{"compound": "CaY8", "space_group": "No. 139", "system": "(110) face, 22.6 Å film", "method": "BEEF-vdW", "theoretical E_gap [eV]": 0.0}
{"compound": "Ti4MoN4", "space_group": "No. 87", "system": "(101) face, 10.7 Å film", "method": "r2SCAN+SOC", "remark": "doubtful: it includes the strain energy of another functional's geometry", "surface energy σ [J/m²]": 2.7}
{"compound": "TiCuSn4", "space_group": "No. 124", "system": "niobium at the titanium position, 1 in 4", "method": "SOGGA", "remark": "doubtful: it includes the strain energy of another functional's geometry", "ΔE_sub [eV]": 0.3}
{"compound": "Y3InO", "space_group": "No. 194", "method": "HSE", "density of states N(E) averaged over approximately E_F ± 0.4 eV [states/eV per atom]": 0.750, "Hill shear modulus [GPa]": 48.51, "VRH Young's modulus [GPa]": 119.2, "elastic stiffness constant C11 [GPa]": 143.5, "elastic stiffness constant C12 [GPa]": 43.70, "elastic stiffness constant C13 [GPa]": 35.01}
{"compound": "Ag2GaAl6", "space_group": "C2/m", "method": "r2SCAN+SOC", "V/N [Å3/atom]": 17}
{"compound": "Bi2ScAlO6", "space_group": "No. 146", "method": "GGA-PBEsol", "ρ_calc [g/cm^3]": 7.947, "mean nearest-neighbour (NN) spacing [Å]": 2.018, "lattice parameter a [Å]": 5.543, "unit-cell edge length c [Å]": 13.80, "Al–neighbour distance averaged over the 6 closest atoms [Å]": 1.931, "Sc–neighbour distance averaged over the 6 closest atoms [Å]": 2.099}
{"compound": "Sc6CoAg2", "space_group": "No. 38", "system": "zirconium at the scandium position (site 2 of 4), 1 in 18", "method": "BEEF-vdW", "density of states N(E) averaged over approximately E_F ± 0.4 eV [states/eV per atom]": 1.421}
{"compound": "Ba2Ir2SnSi", "space_group": "No. 99", "system": "neutral vacancy on the silicon sublattice, 24-atom cell", "method": "HSE", "density of states N(E) averaged over approximately E_F ± 0.4 eV [states/eV per atom]": 0.516}
{"compound": "silver gallate", "space_group": "No. 122", "method": "GGA-PBEsol", "density of states N(E) averaged over approximately E_F ± 0.4 eV [states/eV per atom]": 0.379}
{"compound": "Ti2Zr2Se7Te", "space_group": "No. 6", "method": "MACE-MPA-0 (machine-learned potential)", "remark": "doubtful: it includes the strain energy of another functional's geometry", "E_form [eV atom⁻¹]": -1.2}
{"compound": "Pt7Cu5", "space_group": "Pmm2", "system": "Co substituting for Pt (site 5 of 5), 4.76% Co", "method": "r²SCAN", "lattice parameter a [Å]": 2.718, "lattice parameter b [Å]": 8.093, "unit-cell edge length c [Å]": 7.508, "average distance from the dopant site to its 12 nearest neighbors [Å]": 2.695, "relative change in mean atomic volume [%]": -0.609}
{"compound": "La2NBi", "system": "film with its surfaces parallel to the (100) planes, about 7 Å thick, with Y for the outermost La", "method": "GGA-PBEsol", "workfunction [eV]": 3.1}